Simulation summary

Compound, Space group, Case, Functional, Result
NbMoC2, #187, -, WC, density of states within about 0.2 eV of the Fermi level 0.527 states/eV per atom; mean Fermi velocity 3.497 10⁵ m/s
HfPdAu6, C2/m, C2/m order with 83% unlike pairs, MACE-MPA-0 (machine-learned potential), shear modulus (Hill average) 31.10 GPa; Young's modulus (Hill average) 87.15 GPa; highest zone-centre vibration of the computed cell 143.9 cm⁻¹; energy relative to the C2/m order with 50% unlike pairs 14.03 meV/atom; Poisson's ratio (Hill average) 0.401; longitudinal speed of sound in a polycrystal 3.322 km/s